Calculated properties

HCHO adsorbed on Ir(111) precovered with 3.1 acac per nm², 1.61 nm² cell, acac: acetylacetonate by rev-vdW-DF2 (remark: the layer rearranges into a higher form than its reference, and a lower one may exist; the layer has a lower arrangement that the search missed; the search may have missed a lower arrangement of the layer) => adsorbate net charge from Bader charge analysis -0.55 e, Δφ on adsorption -0.08 eV, wavenumber of the stiffest harmonic adsorbate mode 2971 cm-1
CH3CH(CH3)NC(CH)NCH(CH3)CH3 adsorbate on the Co/Si-terminated CoSi2(110) facet by rev-vdW-DF2 => adsorbate net charge from Bader charge analysis -2.22 e, work function change upon adsorption at one adsorbate per 1.62 nm² -0.87 eV, wavenumber of the stiffest harmonic adsorbate mode 3026 cm-1
cyclo[CH2CHCHCHCHCH](ads) on Pt(111) by rev-vdW-DF2 => adsorbate net charge from Bader charge analysis 0.14 e, work function change upon adsorption at one adsorbate per 1.29 nm² -1.06 eV, wavenumber of the stiffest harmonic adsorbate mode 3056 cm-1
pyridine adsorbed on Ge(111), with one H on each top Ge atom, molecularly adsorbed at 0.80 per nm² by r2SCAN+rVV10 => Q_Bader(adsorbate), net 0.00 e, vacuum level shift ΔE_vac due to adsorption -0.30 eV